| Compound | Space group | System | Theory | Remark | Result |
|---|---|---|---|---|---|
| SnGeTe3 | Ima2 | (010) surface, 12.6 Å slab | HSE06 | doubtful | density of states within about 0.2 eV of the Fermi level 0.235 states/eV per atom |
| LuCuO2 | R-3m | (11-20) surface, 3.4 Å slab | MACE-MPA-0 (machine-learned potential) | - | surface energy 0.88 J/m2 |
| MgZrPdAg | F-43m | neutral Mg-on-Zr antisite, 32-atom cell, from the pure elements | r2SCAN+D3(BJ) | - | formation energy 0.02 eV |
| CsCo3O6 | C2/m | (010) surface, 8.4 Å film | HISS | doubtful: this k-mesh is coarse for a metal | ionization potential 7.36 eV |